Simulation summary

formula; symmetry; case; method; remark; result; experiment
Ta3VO10; Amm2; -; r2SCAN; doubtful; electron band mass 1.54 m0; -
lithium bismuth titanium oxide LiBiTi2O6; R3, no. 146; under biaxial strain of +3% in the (0001) plane; PBEsol; -; electron band mass 0.87 m0; -
MgB2TiO6; R-3; -; LDA; -; formation energy -3.01 eV atom⁻¹; -
zirconium titanate; P-4m2, no. 115; at 12 GPa; PBEsol; -; mean atomic volume 9.8 Å3/atom; -
L11 CuNi; -; -; PBEsol; doubtful; near-Fermi-level density of states (DOS, window half-width ≈ 0.2 eV) 0.853 states/eV per atom; -
lithium bismuth telluride Li3BiTe3; R3c, no. 161; -; PBE0; -; calculated min. direct gap 3.204 eV; -
intermetallic AuHgPb8; C222, no. 21; under biaxial strain of -3% in the (010) plane; MACE-MPA-0 (machine-learned potential); -; "strain energy E_s 2.701 meV/atom; average in-plane normal stress (+ tensile, − compressive) -0.519 GPa"; -
Ga2SiTe; P3m1, no. 156; -; PBE+D4; without LO-TO splitting; highest phonon wavenumber at q = 0 (without LO–TO splitting) 379 cm⁻¹; -
tantalum tungsten chromium nitride Ta3W2Cr3N4; P4mm, no. 99; at 6 GPa; PBE; -; near-Fermi-level density of states (DOS, window half-width ≈ 0.4 eV) 0.373 states/eV per atom; -
NbReS2Te2; Pmn2_1, no. 31; -; r²SCAN+D3(BJ); -; longest Nb bond length in the first coordination shell 2.877 Å; -
barium magnesium germanide BaMgGe; F-43m, no. 216; -; PBEsol; -; "mass per unit volume 4.083 g/cc; average nearest-neighbour interatomic distance 3.139 Å; unit-cell edge length a 7.250 Å; mean distance d_avg of the 4 nearest atoms from the Ba site 3.139 Å"; BaMgGe (anti-PbFCl type, P4/nmm): density = 4.56 g/cm³ (from cell volume, X-ray)
zirconium molybdenum nitride ZrMoN2; C2/m, no. 12; under biaxial strain of +0.8% in the (001) plane; PBEsol; -; "longest Mo bond length in the first coordination shell 2.347 Å; strain perpendicular to the (001) plane -0.551 %"; -
intermetallic In3Ga; Fm-3m, no. 225; -; MS2; doubtful: the k-mesh, or the interpolation on it, may be too coarse; "near-Fermi-level density of states (DOS, window half-width ≈ 0.2 eV) 0.466 states/eV per atom; Fermi-surface average of v_F 9.473 10⁵ m/s"; -
barium strontium zirconium oxide BaSrZr2O6; Fm-3m, no. 225; under biaxial strain of -2.4% in the (001) plane; rigid-ion Morse (force field); -; "strain energy E_s 25.18 meV/atom; average in-plane normal stress (+ tensile, − compressive) -12.29 GPa"; -
potassium lutetium silver antimonide KLuAg8Sb4; C2/m, no. 12; -; PET-OMAD-S (machine-learned potential); -; lowest q = 0 optical phonon frequency ν_opt (minus sign if imaginary) 35.78 cm⁻¹; -
magnesium mercury zinc sulfide MgHg3Zn4S8; Pm, no. 6; uniaxial ε_[100] = +2.25%, ε_⊥ = 0; PBEsol; -; "average nearest-neighbour interatomic distance 2.393 Å; shortest Zn nearest-neighbour distance 2.319 Å; longest Zn bond length in the first coordination shell 2.432 Å"; -
BInPSb; Pmm2, no. 25; -; WC; -; "near-Fermi-level density of states (DOS, window half-width ≈ 0.2 eV) 0.437 states/eV per atom; Fermi-surface average of v_F 6.919 10⁵ m/s"; -
cesium silver yttrium chloride Cs2AgYCl6; P4/mmm, no. 123; -; PET-MAD-S 1.6 (machine-learned potential); -; formation energy -2.13 eV atom⁻¹; -
BiSSbTe2; -; sheet; HSE06; -; calculated energy gap 1.73 eV; -
intermetallic IrCo6; Cmcm, no. 63; -; r2SCAN; -; magnetic moment per atom 1.72 μB per atom; -
BeSTeZn; Cm, no. 8; +1.6% (001) biaxial strain, out-of-plane dimension fixed; PBEsol; -; calculated min. direct gap 1.760 eV; -
titanium zirconium niobium nitride Ti3ZrNb2N6; P3m1, no. 156; at 8 GPa; r2SCAN; -; mean atomic volume 10.1 Å3/atom; -
cubic lanthanum aluminate; Pm-3m, no. 221; +2% (111) biaxial strain, out-of-plane dimension fixed; GW (G₀W₀@PBE); -; calculated min. direct gap 4.803 eV; unstrained LaAlO3 (perovskite, R-3c): band gap = 5.6 eV
ZnMnSeTe; R-3m; no spin; LDA; -; "unit-cell edge length a 3.563 Å; cell parameter along the c axis 39.25 Å; mass per unit volume 7.547 g/cc; average nearest-neighbour interatomic distance 2.534 Å"; -
SbSe4V; P-6m2, no. 187; -; MS2; doubtful: it includes the strain energy of another functional's geometry; formation energy -0.28 eV atom⁻¹; -
MnTe; P63/mmc; at 2 GPa; HSEsol; -; magnetic moment per atom 0.00 μB per atom; -
MoS2Se2Ta; P3m1, no. 156; -4.5% (0001) biaxial strain, out-of-plane dimension fixed; PBE; -; calculated energy gap 0.00 eV; -
intermetallic TiAgAl2; P4/mmm, no. 123; at 6 GPa; PBE; -; "unit-cell edge length a 4.056 Å; cell parameter along the c axis 3.763 Å; mass per unit volume 5.626 g/cc; average nearest-neighbour interatomic distance 2.766 Å; shortest Ti nearest-neighbour distance 2.766 Å; longest Ti bond length in the first coordination shell 2.868 Å"; -
tungsten disulfide; -; sheet, -0.8% equibiaxial in-plane strain; PBE; -; "strain energy E_s 2.269 meV/atom; mean in-plane stress (σ_xx + σ_yy)/2 (negative in compression) -1.462 N/m"; -
intermetallic PdAu3; C2/m, no. 12; under biaxial strain of +0.8% in the (100) plane; PBE; -; mean atomic volume 17.3 Å3/atom; -
cadmium cobalt molybdenum oxide Cd4Co6MoO16; Fmm2, no. 42; -; r2SCAN; -; highest spin moment of any atom 2.890 μ_B; -
NbOBrI; -; sheet, -0.75% biaxial strain in its plane; LAK; -; ionization potential (IP) 5.86 eV; -